Calculated properties

formula & symmetry & case & functional & remark & result \\
\hline
amorphous In-Ga-Zn oxide (In:Ga:Zn = 3:1:2) & - & In atom (with a share of the trapped electrons; neighbours O at 2.12, 2.15, 2.27 and 2.39 Å; nearest metal In at 2.96 Å; 1.67 Å from the defect) at an O vacancy (charge 0; the missing O was bonded to 2 In and 1 Ga; nearest metals In at 1.7 Å, In at 1.9 Å, Ga at 2.3 Å, In at 3.3 Å and In at 3.7 Å) & r²SCAN ΔSCF & not checked against measurements; a learned potential made the glass; it may ionize in a larger cell & In 3d core-level binding energy shift relative to the In average in the defect-free film -0.63 eV \\
amorphous SiO$_{2}$ after drying, with 1.4 free OH/nm² and exposed, strained Si centers & - & C atom (bonded to H and 2 N) of intact adsorbed imidazole, at a coverage of 0.69/nm² & HSE06 ΔSCF on r²SCAN+rVV10 geometries & its lab check passed, but had no case like this; one small patch, and a learned potential made the glass; the surface is metastable, as it has a lower form & C 1s binding energy (referenced to the vacuum level of the adsorbate-free surface, calibrated to one measured line) 293.91 eV \\
(La, Ce)-codoped ZrO$_{2}$ in the antipolar Pbca structure (6.25% and 3.12% cation substitution, respectively, with compensating vacancies at 1.56% of O sites) & - & relaxed lattice parameters and positions (zero stress), one Zr$_{29}$La$_{2}$CeO$_{63}$ SQS, no configurational averaging & HSE06 on r²SCAN+rVV10 geometries & not checked against measurements & ΔE$_{HOMO}$ relative to the polar Pca2_1 phase, aligned at the anions -0.07 eV; conduction band minimum relative to that of the polar Pca21 phase (aligned at the anions) -0.02 eV \\
bare Cu(111) & - & reaction [C4H10O3P]* + Ru(dmbd)(CO)3 → [C4H10O3P]Ru(dmbd)(CO)2* + CO (Ru(dmbd)(CO)3 = tricarbonyl(2,3-dimethylbutadiene)ruthenium) at a full inhibitor layer of butylphosphonic acid (bound by BuPO3H2 → PC4H10O3* + ½ H2; 5.4 per nm²), 1.48 nm² cell, gas at 10 Pa & transition-state theory on rev-vdW-DF2//r²SCAN+rVV10 & not checked against measurements; from a constrained structure, not a true saddle; with estimated vibrations & common logarithm of the forward reaction rate coefficient (per second, from the adsorbed state) at 250 °C -45.4 \\
reaction MnOF(g) + e⁻ → MnF⁺(g) + O⁻(g) + e⁻ & - & - & B2GP-PLYP-D3(BJ)//ωB97X-D3(BJ) & not checked against measurements & thermochemical reaction threshold ΔE(0 K) 10.40 eV \\
gaseous Re(NH2) & - & name: amidorhenium & r²SCAN-D4//ωB97X-D3(BJ) & not checked against measurements & vertical IP 6.94 eV; adiabatic ionization energy 6.91 eV; vertical electron affinity EA_v 0.58 eV \\
C & Fd$\bar{3}$m & As at a substitutional site, charge 0, spin 1/2, about C3v symmetry, nucleus: C with 4 C at 1.54 Å, 4.64 Å from the atom with the most spin, mean of 3 alike & DFT-HSE06 & the cell is far too small for this state & ¹³C hyperfine tensor eigenvalue with the smallest absolute value 30.9 MHz; ¹³C hyperfine tensor eigenvalue with the second-largest absolute value 31.0 MHz; largest-magnitude principal component of the carbon-13 HFC tensor 31.6 MHz; part of the ¹³C hyperfine constant a$_{iso}$ due to core-electron spin polarization 0.85 MHz \\
otherwise clean Si(001)-2×1, with one Sn atom as the first atom's partner in its dimer & - & reaction Cl* + H* → HCl(g) (recombinative desorption) at neighbouring atoms of two dimers in one row (Si-Cl and Si-H), 2.36 nm² cell & r²SCAN+rVV10 & this method missed its lab check on barriers; no saddle was found & ΔE‡ 2.73 eV \\
NiF$_{2}$ (110) & - & reaction NiCl2* → Ni vacancy + NiCl2(g) at a top Ni atom (originally bonded to 5 F), 1.20 nm² surface cell & ωB97M-V//r²SCAN+rVV10 & not checked against measurements; a state may be metastable & ΔE$_{des}$ of the etch product 4.47 eV \\
monoclinic ZrO$_{2}$ & - & Pb at the Zr position, lowest-energy structure taken separately for each charge & DFT-HSE06 & not checked against measurements & variation in defect formation energy with Fermi level at the top of the valence band, charge state -2, isotropic volume change of -1.5% 298 meV; variation in defect formation energy with Fermi level at the top of the valence band, charge state -2, isotropic volume change of +1.5% -295 meV; ΔE$_{form}$ (+2% biaxial strain, (001) plane, q = -2, E$_{F}$ at VBM) -652 meV; formation energy change ΔE$_{form}$ at the VBM for defect charge -2 (uniaxial stress ∥ [100], -1% strain) 151 meV; formation energy change ΔE$_{form}$ at the VBM for defect charge -2 (uniaxial stress ∥ [100], +1% strain) -159 meV \\
gaseous IrClBr3 & - & name: tribromochloroiridium & binary-encounter-Bethe (BEB) theory on Hartree-Fock orbitals with an ωB97M-V threshold & not checked against measurements; its ionization threshold is unsure; Hartree-Fock's electronic state may differ from DFT's; a ground state's spin is unsure & ⟨σ$_{ion}$ v⟩ for Maxwellian electrons at kT_e = 2 eV 4.5e-16 m³/s; ⟨σ$_{ion}$ v⟩ for Maxwellian electrons at kT_e = 3 eV 3.9e-15 m³/s; ⟨σ$_{ion}$ v⟩ for Maxwellian electrons at kT_e = 5 eV 2.6e-14 m³/s; ⟨σ$_{ion}$ v⟩ for Maxwellian electrons at kT_e = 10 eV 1.4e-13 m³/s \\
NH$_{2}$NH on NH-precovered Rh(211) (9.4 NH/nm²) & - & surface cell area 1.07 nm² & optB88-vdW//rev-vdW-DF2 & the same calculation in rev-vdW-DF2 missed its lab check on clean surfaces & formation energy referenced to gas-phase NH$_{3}$ and H$_{2}$ 1.32 eV; ΔE$_{ads}$ relative to the clean surface (positive = weaker adsorption) 1.00 eV \\
polar orthorhombic (Pca21) Hf0.5Zr0.5O2 with Ti on 6.25% of the cation sites & - & clamped to the polar phase's (111) plane at -2% biaxial strain, in its own lowest orientation, one quasi-random Hf15Zr15Ti2O64 cell & DFT-r2SCAN & not checked against measurements & pseudocubic lattice parameter, shortest axis 5.005 Å; length of the middle pseudocubic axis 5.022 Å; longest cell edge in the pseudocubic setting 5.212 Å \\
elementary step cyclo[C(CH$_{2}$CH$_{3}$)(SiI$_{3}$)CHCHCHCH]_ads → cyclo[C(CH$_{2}$CH$_{3}$)(SiI$_{2}$)CHCHCHCH]_ads + I_ads at the Si-terminated CoSi$_{2}$(111) surface & - & - & RPBE//rev-vdW-DF2 & - & E$_{TS}$ relative to the gas-phase reactant 1.04 eV \\
gas-phase reaction B(GeH3)Cl2 → BCl2 + GeH3 & - & - & a collision-limit estimate on ωB97M-V//PBE0-D3(BJ) & not checked against measurements & log10 of the upper limit to the high-pressure-limit rate constant (s⁻¹) at 200 °C -19.8; log10 of the upper limit to the high-pressure-limit rate constant (s⁻¹) at 300 °C -13.3; log10 of the upper limit to the high-pressure-limit rate constant (s⁻¹) at 400 °C -8.7 \\
gas-phase reaction NbH5 → NbH4 + H & - & - & ωB97M-V//PBE0-D3(BJ) & not checked against measurements & BDE at 298 K 228.6 kJ mol⁻¹; ΔG$_{r}$ at 298 K and 1 bar 199 kJ mol⁻¹; ΔG$_{r}$ at 500 K and 1 bar 178 kJ mol⁻¹; ΔG$_{r}$ at 700 K and 1 bar 157 kJ mol⁻¹ \\
amorphous Al$_{2}$O$_{3}$ surface with an OH density of 7.2 nm⁻² & - & reaction AlMe3 → AlMe2* + Me* (AlMe3 = trimethylaluminium), 1.11 nm² supercell & r²SCAN+rVV10 & not checked against measurements; one patch of a glass that a learned potential made; other bonds change too; the slab has a lower form & reaction energy from the separated reactants to the adsorbed products, with the surface annealed -1.95 eV \\
gaseous Si(vinyl)F3 & - & name: trifluoro(vinyl)silane & r²SCAN-D4//ωB97X-D3(BJ) & not checked against measurements; the ion is at best metastable & VDE of the anion 0.47 eV \\
extra Cu atom in borosilicate glass with four B to 15 Si & - & q = -1, average of the lowest-energy sites of the cells & DFT-r2SCAN & the glass is a bond-switching model & electrons lost by Cu according to Bader charge analysis -0.12 e; total spin moment of the cell 0 μ_B \\
breakdown of CH$_{3}$CH(CH$_{2}$)NC(CH$_{2}$)NC(CH$_{3}$)CH$_{3}$ already adsorbed on Ni/Si-terminated NiSi(111) into CH$_{3}$CH(CH$_{2}$)NC(CH$_{2}$)N* and CH$_{3}$CCH$_{3}$* & - & - & optB88-vdW//rev-vdW-DF2 & not checked against measurements; the surface itself rearranges & reaction energy with each species adsorbed separately -0.40 eV \\
gas-phase DEA channel ZrF(OH) + e⁻ → ZrF⁻ + OH & - & - & ωB97M-V//ωB97X-D3(BJ) & not checked against measurements; a ground state's spin is unsure & thermochemical reaction threshold ΔE(0 K) 4.61 eV \\
silyl-transfer reaction Rh(CH$_{2}$CHCH$_{2}$)(CO)$_{2}$ + SiH$_{4}$ → Rh(SiH$_{3}$)(CO)$_{2}$ + CH$_{3}$CHCH$_{2}$ in the gas phase & - & - & ωB97M-V//ωB97X-D3(BJ) & - & Eckart tunneling correction factor for the highest transition state at 100 °C 1; Eckart tunneling correction factor for the highest transition state at 200 °C 1; Eckart tunneling correction factor for the highest transition state at 300 °C 1; Eckart tunneling correction factor for the highest transition state at 400 °C 1 \\
the aqueous cleavage of the Si-O bond of Si(OH)3-OAs(OH)2 (a cluster model of arsenic-doped oxide) by F⁻ & - & 3 further explicit waters, etchant at 1 mol/L, associative path & ωB97M-V/C-PCM//B3LYP-D4 & this method missed its lab check; the change with temperature is unreliable & log10 of the reaction rate per bond in 1/s from the Eyring equation at 80 °C with 1 M etchant 6.4 \\
gaseous ZrF2(OH)⁻ & - & singlet, anion of: difluoro(hydroxo)zirconium & ωB97X-D3(BJ) & - & q$_{Hirshfeld}$(Zr) 0.05 e; Hirshfeld charge per F atom -0.35 e; Hirshfeld charge of the hydroxo ligand -0.35 e \\